Simulation summary

Crystal, Symmetry, System, Method, Remark, Result
orthorhombic V2Rh3, Immm, 16 GPa, r2SCAN meta-GGA, without LO-TO splitting, top zone-centre optical mode 294 cm⁻¹
monoclinic Ba2Ag5BiSe5S, Cm, -, optB86b-vdW, doubtful: it includes the strain energy of another functional's geometry, E_form -0.7 eV per atom
Gd2In2Se5S, Cm, -, rVV10, -, "ρ 5.502 g/cm^3; mean nearest-neighbor separation 2.698 angstrom; a-axis lattice constant 20.43 angstrom; b-axis length 4.212 angstrom; length of lattice vector c 7.291 angstrom; ∠(a, c) of the conventional cell 110.9 deg"
tetragonal Rb2CdF4, I4/mmm, -, r2SCAN meta-GGA, without LO-TO splitting, top zone-centre optical mode 441 cm⁻¹
tetragonal Pt4Pd3Si, I4/mmm, "+2.25% shear, axes [110] and [001]", DFT (PBEsol), -, min. optical phonon freq. at Γ (imag. as negative) 73.61 cm⁻¹
orthorhombic MgInZn2, Cmmm, -, r2SCAN meta-GGA, -, ρ 5.934 g/cm^3; mean nearest-neighbor separation 2.845 angstrom; a-axis lattice constant 5.691 angstrom; b-axis length 8.196 angstrom; length of lattice vector c 3.238 angstrom; avg. NN distance at the In site (12 neighbors) 2.997 angstrom
tetragonal ZnRhIn2, P4/mmm, -, DFT-LDA, -, mean density of states in a window of roughly ±0.2 eV centred on EF 0.352 states/eV per atom; average Fermi velocity 6.747 10⁵ m/s
rhombohedral CsRb2SbF6, R3, -, r2SCAN+D4, -, E_form -2.8 eV per atom